Calculated properties

Compound; Space group; System; Theory; Remark; Result
Ni₂BaSi₂; Cmcm; -; r²SCAN; -; "solar absorptance α_s (flat surface) 51 %; visible light transmittance of a film 200 nm thick 0.0 %"
half-Heusler SnPdTi; -; -; HSE; -; calculated direct band gap 1.67 eV
HgP₂Br₂; P2₁; -; r²SCAN+rVV10; -; magnetic moment 0.0 μB per atom
KSbP₂Se₆; P2₁; -; r²SCAN+rVV10; -; static dielectric constant ε_0 22
GaZnLi₂; F4̄3m; -; r²SCAN+rVV10; -; intermediate principal plasma energy normalized to the largest 1
Ga₇Nb₂C; R3̄m; -; r²SCAN; -; magnetic moment 0.0 μB per atom
IrSiAs₃; P2₁; -; r²SCAN; -; atomic volume 18 Å³ per atom
Mo₂CuK₃O₈; C2/c; compare: mixture; PBEsol against the same mixture; -; PBEsol energy relative to the mixture of competing phases 58 meV atom⁻¹
Ga₅NiSc; P4/mmm; -; anisotropic Eliashberg theory in PBEsol; -; critical temperature within the anisotropic Migdal–Eliashberg formalism 0.3 K
Sn₅Ba; P6/mmm; -; GGA-PBEsol; -; magnetic moment 0.0 μB per atom
PdSrN; P4₂/mmc; -; r²SCAN; -; magnetic moment 0.0 μB per atom
Li2Cd3SiAs4; P-42m; start: r²SCAN; derived from G0W0 from r²SCAN; -; calculated G0W0 bandgap mismatch relative to a target of 0.8 eV 0.17 eV
GaAlP2; R3m; -; r²SCAN with independent particles and HSE06's gap, where absorption reaches 1 per μm; by direct transitions alone, 0.57 eV above the indirect gap; absorption onset (α = 1 μm⁻¹) 2.82 eV
MnWSb; F4̄3m; -; r²SCAN; -; magnetic moment 0.0 μB per atom
TiP-type zirconium monoarsenide; -; -; r²SCAN+rVV10, from the optical spectrum; -; plasma frequency of the Drude term 2.99 eV
CuIn5Se8; F-43m; -; r²SCAN; -; "density 5.90 g/cm³; formation energy ΔE_cp relative to the most competing phases 19 meV atom⁻¹; E_coh 3.22 eV atom⁻¹"